First-principles data

Compound & Symmetry & System & Functional & Remark & Result \\
\hline
clean rutile TiO$_{2}$(110) slab & - & ordered monolayer of the thiol C6H5F9S (R-SH → RS* + H*, R = 1H,1H,2H,2H-perfluorohexyl, H* on a surface anion), Γ = 3.49 molecules nm⁻², 2/cell & rev-vdW-DF2 & not checked against measurements; sensitive to the slab's thickness; protons moved, so the layer isn't quite the equation's product & reaction energy per molecule (from the uncoated surface and the gas, negative if favourable) -1.31 eV; reaction energy per area (from the uncoated surface and the gas, negative if favourable) -4.6 eV/nm² \\
Zn2SnO4 & P4122 & Pd on Zn's site, on the 4a site with 6 O neighbours at a mean 2.13 Å & DD-RSH-CAM & less sure for a partly filled d or f shell; the host's gap may be too wide & transition level above valence band (+2/+1) 2.43 eV; transition level below conduction band (+2/+1) 2.35 eV; transition level above valence band (+1/0) 3.55 eV; transition level below conduction band (+1/0) 1.23 eV \\
zinc-blende boron nitride & - & Ni$_{\mathrm{B}}$, charge +1, spin 1, about Cs symmetry, nucleus: B with 4 N at 1.55 to 1.56 Å, 2.63 Å from the atom with the most spin, mean of 3 alike & DFT-HSE06 & in a test radical the isotropic part was over 25% off the all-electron value & isotropic ¹¹B hyperfine coupling a 3.63 MHz; axial ¹¹B hyperfine coupling b (A∥ = a + 2b) 0.97 MHz \\
amorphous indium gallium zinc oxide with an atomic ratio of In:Ga:Zn = 2:1:3 & - & In atom (bonded to 5 O; 2.91 Å from the defect) at interstitial H (charge +1; as a hydroxyl; nearest metals Ga at 2.5 Å, In at 2.5 Å, Ga at 2.8 Å, Zn at 2.9 Å and In at 2.9 Å) & LAK on r²SCAN geometries & such values missed their lab check, which had only other elements; a learned potential made the glass; the sign means little, as η is near 1 & quadrupole coupling C_Q of ¹¹⁵In 278 MHz \\
reaction Rh(C2H4)2(Cp)* → Rh(C2H4)2* + (Cp)* on Rh(211) precovered with 11.2 H per nm² & - & supercell area of 1.78 nm² & optB88-vdW//rev-vdW-DF2 & the same calculation in rev-vdW-DF2 missed its lab check on clean surfaces' barriers; an adsorbate's ring lies on the surface, and has nearly left its metal; an adsorbed state may be short-lived; no saddle, as the path falls straight to the products & energy of the proposed path's top above the adsorbed reactant 0.17 eV \\
tetragonal W$_{2}$N (ditungsten nitride) & I4$_{1}$/amd & Cr$_{\mathrm{i}}$ & DFT-r2SCAN & not checked against measurements; the host's order may not be its lowest; the ideal crystal is unstable in this method & solution energy (against bulk Cr) 5.49 eV \\
alpha-aluminium oxide & R-3c & (N$_{\mathrm{O}}$ + Si$_{\mathrm{Al}}$) complex, charge state +1, total spin 1/2, approximate point group C1 & DD-PBE0 on HSE06 geometries & - & net spin on all the Al atoms 0.02 electrons; net spin on all the N atoms 0.83 electrons; net spin on all the O atoms 0.15 electrons; net spin on all the Si atoms 0.00 electrons \\
amorphous indium gallium zinc oxide with an atomic ratio of In:Ga:Zn = 1:2:1 & - & O atom (neighbours Ga at 1.86 Å (which has 4 O), Ga at 1.92 Å (3 O), Ga at 1.93 Å (4 O); 2.87 Å from the defect) at an O vacancy holding one H (charge 0; as H on metal; the missing O was bonded to 1 In and 2 Ga; nearest metals Ga at 1.8 Å, Ga at 2.3 Å, Ga at 3.1 Å, In at 3.4 Å and Ga at 3.5 Å) & DFT-r2SCAN & a learned potential made the glass; this form is never the stable one in HSE06 & net s spin on the atom (in its PAW sphere) 0.008 electrons; net p spin on the atom (in its PAW sphere) 0.048 electrons \\
HfO$_{2}$(-111) (monoclinic, hydroxylated, terminal OH 2.3/nm², bridging OH 2.3/nm²) & - & band of the bend of OH bonded to two Hf (the highest in wavenumber of 6 such; one mode per cell) at the reacting site after the step O-H* + TaCl5 → O-TaCl4* + HCl, 1.3 nm² surface cell & r²SCAN+rVV10 & such values missed their lab check in r2SCAN+rVV10; the product may have lower forms & harmonic wavenumber 1091 cm-1; harmonic wavenumber with D in place of H 790 cm-1 \\
amorphous indium gallium zinc oxide with an atomic ratio of In:Ga:Zn = 2:3:1 & - & O atom (neighbours Ga at 1.94 Å (which has 4 O), Zn at 2.05 Å (4 O), In at 2.20 Å (6 O), In at 2.22 Å (5 O); 2.48 Å from the defect) at an O vacancy holding one H (charge -1; as H on metal; the missing O was bonded to 1 In and 2 Ga; nearest metals In at 1.8 Å, Ga at 1.8 Å, Ga at 2.4 Å, Zn at 2.8 Å and In at 2.9 Å) & HSE06 on r²SCAN geometries & such values missed their lab check; a learned potential made the glass; metals trap two of the electrons, and in HSE06 such forms are almost never as stable as charge +1 & quadrupole coupling C_Q of ¹⁷O 2.52 MHz; field-gradient asymmetry η 0.32 \\
4H-carborundum & - & (Sc$_{\mathrm{Si}}$ + v$_{\mathrm{C}}$) complex, 4H polytype, charge -1, on the C site with 4 Si at 1.88 to 1.90 Å and the Si site with 4 C at 1.88 to 1.89 Å, atom: Sc with 4 C at 2.15 to 2.90 Å and 1 Si at 2.70 Å, part of the defect & r²SCAN ΔSCF & such values missed their lab check, which had only other elements; the ground state's spin is unsure & core-level Sc 2p binding-energy shift (relative to Sc on Si's site at charge -1) 0.05 eV; initial-state part of the Sc 2p shift (relative to Sc on Si's site at charge -1) 0.50 eV; final-state (screening) part of the Sc 2p shift (relative to Sc on Si's site at charge -1) -0.45 eV \\
ZnSe (F-43m) at 6.25% N occupancy of the Se site (1.4×10²¹ N atoms per cm³) & - & periodic charge-neutral doping, pristine r2SCAN lattice constants, SOC not included & HSE06 on r²SCAN geometries & this method missed its lab check & theoretical change in the band gap (undoped host with as many holes in jellium) 0.000 eV; rise of the absorption edge (undoped host with as many holes in jellium) 0.448 eV; optical effective mass (undoped host with as many holes in jellium) 0.691 m_e; unscreened plasma energy (undoped host with as many holes in jellium) 1.66 eV \\
decomposition of chemisorbed or physisorbed CH$_{3}$NC(CH$_{3}$)NCH$_{2}$ to surface-bound CH$_{3}$NC(CH$_{3}$)NCH and H on Co/Si-terminated CoSi$_{2}$(110) & - & - & optB88-vdW//rev-vdW-DF2 & not checked against measurements & reaction energy (each species adsorbed separately) 0.52 eV \\
a single Nb adatom at a B step (with a triangular microfacet) of Pt(111) & - & - & DFT-PBEsol & the same calculation in r2SCAN+rVV10 missed its lab check on metal adatoms; one such structure, met by chance & adsorption energy from the free atom, once it has entered or rearranged the surface -9.330 eV \\
alpha-quartz SiO2 & P3221 & C on O's site next to interstitial Na, in its lowest form at each charge & HSEsol & not checked against measurements & relaxation volume (charge -1, Fermi level at the valence band top) 26.8 Å³; relaxation volume (charge -1, Fermi level at the conduction band bottom) 10.1 Å³; slope of the formation energy with tensile biaxial strain in the (001) plane (charge -1, Fermi level at the valence band top) -96 meV/%; slope of the formation energy with tensile strain under uniaxial stress along [100] (charge -1, Fermi level at the valence band top, minimum over orientations) -54 meV/%; slope of the formation energy with tensile strain under uniaxial stress along [100] (charge -1, Fermi level at the valence band top, maximum over orientations) -24 meV/% \\
tetragonal WSi$_{2}$ (tungsten silicide) & I4/mmm & self-supporting film (orientation (110), thickness 1.14 nm), 5 atomic layers thick, top surface covered by an ordered fluorine overlayer at 5.6 atoms nm⁻² & DFT-r2SCAN & magnetic here, unlike the bulk, perhaps spuriously; functionals differ widely on its moments & density of states at the Fermi level (per atom of the conductor) 0.448 states/(eV atom) \\
clean GaN(10-10) surface & - & ordered monolayer of the phosphonic acid C10H6F17O3P (R-PO(OH)2 → RPO3H* + H*, R = 1H,1H,2H,2H-perfluorodecyl, H* on a surface anion) & r²SCAN+rVV10 on rev-vdW-DF2 geometries & this kind of calculation missed its lab check; at one density or more, protons moved, so the layer isn't quite the equation's product & packing density with the lowest energy per molecule (out of 2.03, 2.43 and 3.04) 3.04 molecules/nm² \\
bare Ag(111) surface & - & ordered monolayer of the alkyne C8H6 (R-C≡CH → RCC* + ½ H2, R = phenyl), Γ = 3.47 molecules nm⁻², 1/cell & optB88-vdW on rev-vdW-DF2 geometries & not checked against measurements; noisy by about 0.05 eV & work function of the uncoated surface 4.77 eV \\
free-standing (010) slab of polar orthorhombic (Pca21) ZrO$_{2}$ with 6 cation layers & - & polar direction c, strained -3% along both in-plane directions, no surface passivation & r²SCAN+rVV10 & not checked against measurements; it may have no barrier to the lower form; only metastable & surface energy (mean of both faces, relative to the equally strained crystal) 2.13 J/m²; energy relative to the bulk monoclinic (P21/c) phase without strain 671.0 meV per cation; energy above the lowest structure found for this film 149 meV per cation; magnitude of the difference between its faces' vacuum levels 0.03 eV \\
amorphous Ga-Zn-O with Ga:Zn = 1:1 & - & Ga atom (bonded to 4 O at 1.80 to 1.89 Å), defect-free, melt-quenched sample 6 & HSE06 on r²SCAN geometries & such values missed their lab check; a learned potential made the glass & quadrupole coupling C_Q of ⁷¹Ga 9.5 MHz \\
C-type yttrium(III) oxide & - & (Ge$_{\mathrm{Y}}$ + v$_{\mathrm{O}}$) complex, charge 0, spin 1/2, on the Y site with 6 O at a mean 2.28 Å, about C1 symmetry, nucleus: Y with 5 O at 2.21 to 2.30 Å, 3.79 Å from the atom with the most spin & PBEsol on HSE06 geometries & this charge is never the stable one & net spin on the atom (in its Voronoi cell) 0.153 electrons \\
amorphous Ga-Zn-O with Ga:Zn = 2:1 & - & O atom (bonded to 2 Ga and 1 Zn; 2.40 Å from the defect) at interstitial H (charge -1; as H on metal; nearest metals Ga at 1.6 Å, Ga at 2.5 Å, Zn at 2.6 Å, Ga at 2.9 Å and Ga at 3.1 Å) & DFT-r2SCAN & such values missed their lab check; a learned potential made the glass; usually not the lowest form at this charge & quadrupole coupling C_Q of ¹⁷O 5.76 MHz; field-gradient asymmetry η 0.89 \\
amorphous In-Ga-O with In:Ga = 2:1 & - & Ga atom (bonded to 5 O; 3.68 Å from the defect) at an O vacancy holding two H (charge 0; as two H on metals; the missing O was bonded to 2 In and 2 Ga; nearest metals Ga at 2.0 Å, Ga at 2.0 Å, In at 2.6 Å, In at 2.6 Å and Ga at 3.5 Å) & DFT-r2SCAN & such values missed their lab check; a learned potential made the glass & quadrupole coupling C_Q of ⁷¹Ga 26.0 MHz; field-gradient asymmetry η 0.53 \\
AlClF$_{2}$ adsorbate on Ni$_{2}$Al$_{3}$(10-11), Al-terminated & - & - & rev-vdW-DF2 & this method missed its lab check on binding energies & harmonic free energy of adsorption at 10 Pa (200 °C) -1.27 eV; harmonic free energy of adsorption at 10 Pa (300 °C) -1.01 eV; harmonic free energy of adsorption at 10 Pa (400 °C) -0.75 eV \\
an O vacancy with added N near the interface of orthorhombic Hf0.5Zr0.5O2(100) on amorphous Al2O3 & - & 0.0 Å into the amorphous Al2O3 from interface 1 & DFT-HSE06 & one site in one model & net spin moment (charge state +1) 0.00 μB; length of the N atom's shortest bond, to O (charge state +1) 1.501 Å; intrinsic atomic orbital (IAO) charge of the N atom (charge state +1) -0.60 e \\
O transfer to the surface (MoO$_{2}$Br$_{2}$* → MoOBr$_{2}$* + O*) on the Si-terminated Mo$_{3}$Si(110) slab with a preadsorbed Cl layer of 7.4 atoms nm⁻² & - & supercell area of 1.35 nm² & RPBE//rev-vdW-DF2 & the saddle has no imaginary mode on a rigid slab; the layer rearranges into a higher form than its reference, and a lower one may exist; it binds differently on the clean surface & energy of the transition state less that on the clean surface, both relative to the gas 2.70 eV \\
Zn on Si's site near the interface of amorphous SiO2 on amorphous InGaZnO4 & - & 1.1 Å into the amorphous SiO2 from interface 1, at a site bonded to 4 O & DFT-HSE06 & one site in one model; shallow levels aren't counted; includes a wider rearrangement of the stack & stable charge with the Fermi level at the VBM of amorphous InGaZnO4 2 e; stable charge with the Fermi level at the CBM of amorphous InGaZnO4 -2 e \\
splitting of surface-bound HCOOH into surface-bound COOH and one hydrogen adatom on iridium (111) precovered with methylcyclopentadienyl at an areal density of 1.9 nm⁻² & - & supercell area of 1.61 nm² & RPBE//rev-vdW-DF2 & the reactant is unbound in this method, so this means little & activation barrier from the adsorbed reactant 0.57 eV \\
reaction Ni(EtCp)2* → Ni(EtCp)* + (EtCp)* on Ni/Si-terminated NiSi(111) precovered with 2.6 N(CH3)2 per nm² & - & supercell area of 1.54 nm² & r²SCAN+rVV10//rev-vdW-DF2 & the same calculation in rev-vdW-DF2 missed its lab check on clean surfaces' barriers; a lower path may have been missed; only an estimate, as no saddle converged & activation barrier from the adsorbed reactant 1.22 eV \\
stack of two antiparallel PtS$_{2}$ monolayers slipping from the AbC AcB to the AbC BaC stacking sequence & - & under a normal load of 4 GPa, stacking sequence read from the bottom, uppercase = anion & optB86b-vdW & not checked against measurements; this method probably binds layers somewhat too strongly & sliding barrier 56.91 meV per unit cell; sliding barrier per area 5.232 meV/Å² \\
rock-salt magnesia & - & (Ga$_{\mathrm{Mg}}$ + Na$_{\mathrm{Mg}}$) complex, charge -1, spin 1/2, about C2v symmetry, nucleus: Mg with 6 O at 2.05 to 2.11 Å, 4.24 Å from the atom with the most spin, mean of 2 alike & DFT-HSE06 & this charge is never the stable one; the isotropic part lacks core polarization & principal ²⁵Mg hyperfine value (smallest in size) -6.78 MHz; principal ²⁵Mg hyperfine value (middle in size) -6.78 MHz; principal ²⁵Mg hyperfine value (largest in size) -7.73 MHz \\
free-standing rs-ZnO(110) (bulk space group Fm-3m, thickness of 10 cation layers) & - & 2×2 lateral supercell (A = 51 Å²), top and bottom surfaces each carrying 3 HF & r²SCAN+rVV10 & not checked against measurements & spacing between cation layers 1 and 2 (counted from the surface, mean of both faces) 1.704 Å; spacing between cation layers 2 and 3 (counted from the surface, mean of both faces) 1.440 Å; spacing between cation layers 3 and 4 (counted from the surface, mean of both faces) 1.544 Å; spacing between cation layers 4 and 5 (counted from the surface, mean of both faces) 1.482 Å; spacing between cation layers 5 and 6 (counted from the surface, mean of both faces) 1.526 Å \\